Computed values

| Compound | Space group | Theory | Result |
|---|---|---|---|
| NiRu$_{2}$Pt$_{8}$ | C2/m, No. 12 | DFT (r2SCAN) | size of the Ru NMR quadrupolar coupling C$_{Q}$ 4.35 MHz; max. NQR freq. (Ru) 1.20 MHz |
| Pd$_{2}$AuSn$_{4}$ | C2/m, No. 12 | DFT (r2SCAN) | size of the Au NMR quadrupolar coupling C$_{Q}$ 150 MHz; max. NQR freq. (Au) 82.7 MHz |
| Ca$_{2}$Ni$_{3}$IrAs$_{4}$ | P$\bar{4}$m2, No. 115 | DFT (r2SCAN) | size of the Ir NMR quadrupolar coupling C$_{Q}$ 238 MHz; max. NQR freq. (Ir) 119 MHz |
| Cs$_{2}$IrBr$_{2}$F$_{4}$ | I4/mmm, No. 139 | r2SCAN+rVV10 | size of the Ir NMR quadrupolar coupling C$_{Q}$ 840 MHz; max. NQR freq. (Ir) 420 MHz |
| CaAu$_{2}$GeS$_{4}$ | I222, No. 23 | r2SCAN+rVV10 | size of the Au NMR quadrupolar coupling C$_{Q}$ 632 MHz; max. NQR freq. (Au) 316 MHz |
| LaHg$_{2}$ | P6/mmm, No. 191 | DFT (r2SCAN) | size of the Hg NMR quadrupolar coupling C$_{Q}$ 291 MHz; max. NQR freq. (Hg) 146 MHz |
| BaAuP | Cmcm, No. 63 | r2SCAN+rVV10 | size of the Au NMR quadrupolar coupling C$_{Q}$ 766 MHz; max. NQR freq. (Au) 385 MHz |
| Rb$_{2}$Au$_{2}$ThSe$_{4}$ | C2/m, No. 12 | r2SCAN+rVV10 | size of the Au NMR quadrupolar coupling C$_{Q}$ 256 MHz; max. NQR freq. (Au) 128 MHz |
| alpha-VIr | Cmmm, No. 65 | DFT (r2SCAN) | size of the Ir NMR quadrupolar coupling C$_{Q}$ 111 MHz; max. NQR freq. (Ir) 58.8 MHz |
| NiRu$_{4}$Ir | Amm2, No. 38 | DFT (r2SCAN) | size of the Ir NMR quadrupolar coupling C$_{Q}$ 28.1 MHz; max. NQR freq. (Ir) 14.1 MHz |
| Zr$_{2}$MnIr$_{3}$Si$_{4}$ | P$\bar{4}$m2, No. 115 | DFT (r2SCAN) | size of the Mn NMR quadrupolar coupling C$_{Q}$ 1.82 MHz; max. NQR freq. (Mn) 0.545 MHz |
| CsCeAuS3 | P21/m | r2SCAN+rVV10 | size of the Au NMR quadrupolar coupling C$_{Q}$ 362 MHz; max. NQR freq. (Au) 184 MHz |
| SrAuScSe$_{3}$ | Pnma, No. 62 | DFT (r2SCAN) | size of the Au NMR quadrupolar coupling C$_{Q}$ 202 MHz; max. NQR freq. (Au) 101 MHz |
| Ni$_{2}$AuAl | P4/mmm, No. 123 | DFT (r2SCAN) | size of the Au NMR quadrupolar coupling C$_{Q}$ 20.1 MHz; max. NQR freq. (Au) 10.0 MHz |
| BaSrCa$_{2}$Pt | P4/mmm, No. 123 | DFT (r2SCAN) | size of the Sr NMR quadrupolar coupling C$_{Q}$ 76.2 MHz; max. NQR freq. (Sr) 12.7 MHz; (V$_{xx}$ − V$_{yy}$)/V$_{zz}$ at the Ca site 0.04 |
| Sr$_{2}$Ag$_{3}$AuIn$_{4}$ | P$\bar{4}$m2, No. 115 | DFT (r2SCAN) | size of the Au NMR quadrupolar coupling C$_{Q}$ 36.7 MHz; max. NQR freq. (Au) 18.4 MHz |
| ZnIrNbO$_{6}$ | P4$_{2}$nm, No. 102 | DFT (r2SCAN) | size of the Ir NMR quadrupolar coupling C$_{Q}$ 419 MHz; max. NQR freq. (Ir) 210 MHz |
| CePdIn$_{2}$ | Cmcm, No. 63 | DFT (r2SCAN) | size of the In NMR quadrupolar coupling C$_{Q}$ 137 MHz; max. NQR freq. (In) 22.8 MHz |
| Ca$_{2}$PaIr$_{2}$ | C2/c, No. 15 | DFT (r2SCAN) | size of the Ir NMR quadrupolar coupling C$_{Q}$ 371 MHz; max. NQR freq. (Ir) 208 MHz |
| La$_{3}$IrIn$_{3}$Sn$_{2}$ | P$\bar{6}$2m, No. 189 | DFT (r2SCAN) | size of the Ir NMR quadrupolar coupling C$_{Q}$ 138 MHz; max. NQR freq. (Ir) 69.0 MHz |
| Zr$_{3}$Ir$_{2}$In$_{3}$ | P$\bar{6}$2m, No. 189 | DFT (r2SCAN) | size of the Ir NMR quadrupolar coupling C$_{Q}$ 518 MHz; max. NQR freq. (Ir) 259 MHz |
| La2Pt3AuZn4 | P-4m2 | DFT (r2SCAN) | size of the Au NMR quadrupolar coupling C$_{Q}$ 162 MHz; max. NQR freq. (Au) 80.9 MHz |
| NaAuBr$_{4}$·2H$_{2}$O | Pnma, No. 62 | r2SCAN+rVV10 | size of the Au NMR quadrupolar coupling C$_{Q}$ 27.4 MHz; max. NQR freq. (Au) 14.0 MHz |
| Mg$_{2}$PdAu$_{4}$Zn | P4/mmm, No. 123 | DFT (r2SCAN) | size of the Au NMR quadrupolar coupling C$_{Q}$ 111 MHz; max. NQR freq. (Au) 59.0 MHz |
| Ba$_{2}$AuAl$_{7}$ | P$\bar{4}$m2, No. 115 | DFT (r2SCAN) | size of the Au NMR quadrupolar coupling C$_{Q}$ 134 MHz; max. NQR freq. (Au) 67.0 MHz |
| LaAuAsO | P4/nmm, No. 129 | DFT (r2SCAN) | size of the Au NMR quadrupolar coupling C$_{Q}$ 29.7 MHz; max. NQR freq. (Au) 14.9 MHz |
| Ni3Ir | P63/mmc | DFT (r2SCAN) | size of the Ir NMR quadrupolar coupling C$_{Q}$ 20.5 MHz; max. NQR freq. (Ir) 10.2 MHz |
| Mg$_{4}$AuIn$_{2}$ | I4/mmm, No. 139 | DFT (r2SCAN) | size of the Au NMR quadrupolar coupling C$_{Q}$ 192 MHz; max. NQR freq. (Au) 96.2 MHz |
| Rb2HgBrCl3 | Immm | r2SCAN+rVV10 | size of the Hg NMR quadrupolar coupling C$_{Q}$ 82.2 MHz; max. NQR freq. (Hg) 41.3 MHz |
| BaAu2Ga | Pnma | DFT (r2SCAN) | size of the Au NMR quadrupolar coupling C$_{Q}$ 416 MHz; max. NQR freq. (Au) 224 MHz |
| ScIrAl | Pnma, No. 62 | DFT (r2SCAN) | size of the Ir NMR quadrupolar coupling C$_{Q}$ 188 MHz; max. NQR freq. (Ir) 99.5 MHz |
| La$_{2}$NiPt$_{4}$Si$_{3}$ | P$\bar{4}$m2, No. 115 | DFT (r2SCAN) | size of the Ni NMR quadrupolar coupling C$_{Q}$ 0.841 MHz; max. NQR freq. (Ni) 0.421 MHz |